Q: What does PBEsol on HSE06 geometries give for a Pd_Si-H_i pair in diamond cubic Si in Fd-3m, no. 227 (charge 0, spin 1/2, about C1 symmetry, nucleus: Si with 1 H at 1.70 Å, 3 Si at 2.32 to 2.37 Å and 1 Pd at 2.44 Å, 4.04 Å from the atom with the most spin) (remark: the isotropic part lacks core polarization)?
A: The isotropic ²⁹Si hyperfine coupling a is -17.3 MHz and the axial ²⁹Si hyperfine coupling b (A∥ = a + 2b) is -9.52 MHz.